Simulation summary

WSe2 (0001) [P6_3/mmc]/CsO (010) [Immm] stack
functional: r2SCAN+rVV10 with HSE06 band edges
valence band lineup (WSe2 measured from CsO): -0.299 eV
conduction band lineup (WSe2 measured from CsO): -2.11 eV

I4/mmm Na2HgO2(001) on P-3m1 La2O3(0001)
functional: r2SCAN+rVV10 with HSE06 band edges
valence band lineup (Na2HgO2 measured from La2O3): 0.649 eV
conduction band lineup (Na2HgO2 measured from La2O3): -1.83 eV

AgCl (100) [Fm-3m]/CaO (100) [Fm-3m] stack
functional: r2SCAN+rVV10 with HSE06 band edges
valence band lineup (AgCl measured from CaO): -0.260 eV
conduction band lineup (AgCl measured from CaO): -3.21 eV

NaBr (110) [Fm-3m]/TiCoSb (110) [F-43m] stack, fit 3
functional: r2SCAN+rVV10 with HSE06 band edges
valence band lineup (NaBr measured from TiCoSb): -3.86 eV
conduction band lineup (NaBr measured from TiCoSb): 0.0751 eV

ScN (100) [Fm-3m]/AlN (10-10) [P6_3mc] stack
functional: r2SCAN+rVV10 with HSE06 band edges
valence band lineup (ScN measured from AlN): 1.85 eV
conduction band lineup (ScN measured from AlN): -2.87 eV

CaSnO3 (01-12) [R-3]/ZnGeAs2 (101) [I-42d] stack
functional: r2SCAN+rVV10 with HSE06 band edges
valence band lineup (CaSnO3 measured from ZnGeAs2): -3.19 eV
conduction band lineup (CaSnO3 measured from ZnGeAs2): 0.587 eV

BaZrO3 (100) [Pm-3m]/SrTiO3 (100) [Pm-3m] stack
functional: r2SCAN+rVV10 with HSE06 band edges
valence band lineup (BaZrO3 measured from SrTiO3): -0.401 eV
conduction band lineup (BaZrO3 measured from SrTiO3): 0.943 eV

Fm-3m BaF2(111) on Fm-3m KCl(100)
functional: r2SCAN+rVV10 with HSE06 band edges
valence band lineup (BaF2 measured from KCl): -1.93 eV
conduction band lineup (BaF2 measured from KCl): 0.312 eV

K2S (110) [Fm-3m]/Al2O3 (01-12) [R-3c] stack
functional: r2SCAN+rVV10 with HSE06 band edges
valence band lineup (K2S measured from Al2O3): 1.88 eV
conduction band lineup (K2S measured from Al2O3): -2.96 eV

Al2O3 (0001) [R-3c]/AlAs (110) [F-43m] stack, fit 2
functional: r2SCAN+rVV10 with HSE06 band edges
valence band lineup (Al2O3 measured from AlAs): -2.23 eV
conduction band lineup (Al2O3 measured from AlAs): 3.99 eV

RuP2 (101) [Pnnm]/KZnF3 (100) [Pm-3m] stack
functional: r2SCAN+rVV10 with HSE06 band edges
valence band lineup (RuP2 measured from KZnF3): 3.78 eV
conduction band lineup (RuP2 measured from KZnF3): -1.55 eV

CdSe (110) [F-43m]/Cu3TaS4 (110) [P-43m] stack
functional: r2SCAN+rVV10 with HSE06 band edges
valence band lineup (CdSe measured from Cu3TaS4): -0.232 eV
conduction band lineup (CdSe measured from Cu3TaS4): -1.69 eV

F-43m CdTe(111)B on P63/mmc WS2(0001)
functional: r2SCAN+rVV10 with HSE06 band edges
valence band lineup (CdTe measured from WS2): -0.513 eV
conduction band lineup (CdTe measured from WS2): -0.726 eV

BeF2 (10-10) [P3_121]/SiO2 (01-11) [P3_221] stack
functional: r2SCAN+rVV10 with HSE06 band edges
valence band lineup (BeF2 measured from SiO2): -2.54 eV
conduction band lineup (BeF2 measured from SiO2): 0.664 eV

LiI (100) [Fm-3m]/InGaAs2 (001) [P-4m2] [zincblende (100)] stack, fit 2
functional: r2SCAN+rVV10 with HSE06 band edges
valence band lineup (LiI measured from InGaAs2): -1.99 eV
conduction band lineup (LiI measured from InGaAs2): 2.42 eV

Tm2O3 (110) [Ia-3]/RbLaO2 (10-11) [R-3m] stack
functional: r2SCAN+rVV10 with HSE06 band edges
remark: 4f levels left out
valence band lineup (Tm2O3 measured from RbLaO2): -0.612 eV
conduction band lineup (Tm2O3 measured from RbLaO2): 0.287 eV